monoclinic ordered Ga<sub>0.375</sub>Al<sub>0.625</sub>N [Cm], ε<sub>biax</sub> = -1% in the (001) plane by MS2 => calculated E<sub>g</sub> 3.6 eV
trigonal GdCrTeO<sub>6</sub> [P-31c] by PBE+U => E<sub>form</sub> -2.5 eV atom⁻¹